Calculated properties

formula, space group, case, functional, average strain perpendicular to the loading direction [%]
Ba₂Pd₆GaAs, "R3̄m, No. 166", "ε_[0001] = -0.5%, uniaxial", r²SCAN, 0.170
NiRh3Co4, P4mm, -0.75% uniaxial strain along [110], PBEsol, 0.272
nevskite (bismuth monoselenide), -, "ε_[11̄00] = +0.75%, uniaxial", r2SCAN+D3(BJ), -0.295
YCo₂NiGa₄, "R3̄m, No. 166", "ε_[0001] = -1%, uniaxial", r²SCAN, 0.193
Ba2PtNi3, R-3m, -2% uniaxial strain along [0001], r²SCAN, 0.781
Ga₄NP₃, "P3m1, No. 156", "ε_[11̄00] = -1%, uniaxial", r²SCAN, 0.252
FeMn₃Ni₃, "R3m, No. 160", "ε_[0001] = -1.6%, uniaxial", r²SCAN, 0.341
AlGeTaO6, P42nm, +3% uniaxial strain along [001], HSE06, -0.899